Calculated properties

Mg1 O6 Pb1 Te2 [#156]
functional: r²SCAN
E_form: -1.5 eV atom⁻¹

Ge1 Hf1 Ni1 [#186]
functional: r²SCAN
E_form: -0.8 eV atom⁻¹

In1 Rb2 Te4 Tl1 [#121]
functional: r²SCAN+rVV10
E_form: -0.8 eV atom⁻¹

CsMgAlCl6 [P312]
functional: r²SCAN+rVV10
E_form: -2.1 eV atom⁻¹

Br6 Mn1 Rb2 Ti1 [#51]
functional: r²SCAN+U+rVV10
E_form: -1.6 eV atom⁻¹

C2 Mn1 Sc1 [#194], without spin polarization
functional: r²SCAN
E_form: -0.2 eV atom⁻¹

ordered BaW0.5Mo0.5O3 [#139]
functional: r²SCAN+U
E_form: -2.7 eV atom⁻¹

Cu1 Ga1 Gd1 [#62]
functional: r²SCAN
E_form: -0.5 eV atom⁻¹

FrFeF4 [Pmma]
functional: r²SCAN+U
E_form: -2.8 eV atom⁻¹

CoTiF6 [R-3]
functional: r²SCAN
E_form: -3.2 eV atom⁻¹

Al2 Ba1 Na1 Si2 [#164]
functional: r²SCAN
E_form: -0.2 eV atom⁻¹

Al1 Ca1 Lu1 O4 [#129]
functional: r²SCAN
E_form: -3.4 eV atom⁻¹

Bi1 Cu2 F7 [#15]
functional: r²SCAN
E_form: -2.1 eV atom⁻¹

C28P20S9 [P3], no spin
functional: r²SCAN+rVV10
E_form: 0.0 eV atom⁻¹

Cl3 S1 [#12]
functional: r²SCAN+D4
E_form: -0.2 eV atom⁻¹

As2 Hf1 Mn6 Sn4 [#191]
functional: r²SCAN
E_form: -0.2 eV atom⁻¹

Ga1 Ni3 [#194]
functional: r²SCAN+rVV10
E_form: -0.3 eV atom⁻¹

Al2 Ir1 Rh1 [#225]
functional: r²SCAN
E_form: -1.1 eV atom⁻¹

CoF3 [I41/amd]
functional: r²SCAN+rVV10
E_form: -2.1 eV atom⁻¹
experiment: CoF3 (R-3c): formation enthalpy = -2.05 eV/atom (298 K)

Br5 Mn1 Rb2 [#123]
functional: r²SCAN+U+rVV10
E_form: -1.5 eV atom⁻¹

Cu2CdTiTe4 [P-42m]
functional: r²SCAN+rVV10
E_form: -0.5 eV atom⁻¹

BaSrHf2O6 [Pmma]
functional: r²SCAN
E_form: -3.6 eV atom⁻¹

beta-Na2ThF6
functional: r²SCAN
E_form: -3.8 eV atom⁻¹

Co1 Li1 S2 Tl1 [#14]
functional: r²SCAN
E_form: -0.8 eV atom⁻¹